Calculated properties

Q: What does harmonic transition-state theory on rev-vdW-DF2 give for COOH* dissociation to COH* + O* at the (321) surface of molybdenum (remark: this method missed its lab check on barriers)?
A: The decadic logarithm of the forward rate coefficient in s⁻¹ at 200 °C is 7.3, the decadic logarithm of the forward rate coefficient in s⁻¹ at 300 °C is 8.2, the decadic logarithm of the forward rate coefficient in s⁻¹ at 400 °C is 8.9 and the common logarithm of the rate constant of the back reaction in s⁻¹ per site, at 300 °C and unit coverages is -3.0.

Task: estimate the harmonic transition-state theory on r²SCAN+rVV10//rev-vdW-DF2 result for transfer of CH2 from adsorbed Ru(CH2) to the Ru(0001) surface, leaving a Ru adatom (remark: the same calculation in rev-vdW-DF2 missed its lab check on barriers).
Answer: decadic logarithm of the forward rate coefficient in s⁻¹ at 200 °C 11.0, decadic logarithm of the forward rate coefficient in s⁻¹ at 300 °C 11.3, decadic logarithm of the forward rate coefficient in s⁻¹ at 400 °C 11.5 and common logarithm of the rate constant of the back reaction in s⁻¹ per site, at 300 °C and unit coverages 9.1